When gaseous MoH(CO)4 (name: tetracarbonylhydridomolybdenum) is calculated with ωB97M-V//ωB97X-D3(BJ), the ground-state spin multiplicity is 2.
When gaseous ZrCpH2⁺ (cation of: (cyclopentadienyl)dihydridozirconium) is calculated with ωB97M-V//ωB97X-D3(BJ), the ground-state spin multiplicity is 1.
We ran ωB97M-V//ωB97X-D3(BJ) on gaseous PtI2 (name: platinum diiodide) and found that its ground-state spin multiplicity is 3.
When gaseous RuOBr⁻ (anion of: bromooxoruthenium) is calculated with ωB97M-V//ωB97X-D3(BJ), the ground-state spin multiplicity is 5.